crystal  symmetry  system  functional  remark  result
Ge2 Pt3 Si1 Zr3  P-62m  -  r2SCAN  -  energy of formation -1.07 eV/atom
Fe3 Si2  R-3m  (0001) plane strained biaxially by -2.25%, remaining dimensions unchanged  PBEsol  -  density of states within about 0.2 eV of the Fermi level 0.730 states/eV per atom; spin polarisation near the Fermi level -45.42 %; largest spin moment on one atom 1.527 μB; mean in-plane stress, positive in tension -14.00 GPa
SrTaNO2  Pmc21  +2% uniaxial strain along [010]  HSE06  -  volume 13.4 Å³/atom
Fe5 Mn2 Ti1  I4/mmm  5 GPa  r2SCAN  doubtful: it relaxed to a cell whose proportions differ from the given one's by over 8%  net moment 2.31 μB/atom